First-principles data

1. Ni3AuZn2 (P4/mmm), (101) surface, 8.0 Å film: PBEsol electron work function 4.45 eV
2. Sr₄PBiO (No. 107), Sb-for-Bi substitution (Sb_Bi), 1/5 substitution: vdW-DF substitutional energy -0.40 eV
3. Ti₂VO₅ (No. 15), neutral O-site vacancy (v_O) (next to 3 Ti and 1 V), 32 atoms per supercell: PBEsol (remark: doubtful: it relaxed to a cell whose proportions differ from the given one's by over 8%) net spin magnetization integrated over the cell 9.755 μ_B, largest atomic spin magnetic moment 1.609 μ_B
4. Ir2NiO6 (P42/mnm), (001) surface, 4.6 Å film: LDA (remark: doubtful: it includes the strain energy of another functional's geometry) surface energy 3.40 J m⁻²
5. CaRh2GaGe (P4/nmm): r2SCAN formation enthalpy -0.83 eV per atom
6. Pb2AlNbO6 (Fm-3m), Bi substituting for Pb, 1 in 8: PET-OMat-S (machine-learned potential) substitutional energy 0.65 eV
7. A15 Mo₃Pt (No. 223), Si-for-Pt substitution (Si_Pt), 1/8 substitution: PET-OMat-S (machine-learned potential) substitutional energy -0.71 eV
8. Hf₂CoNiSi₂Ge₂ (No. 6): LDA calculated VBM–CBM gap 0.00 eV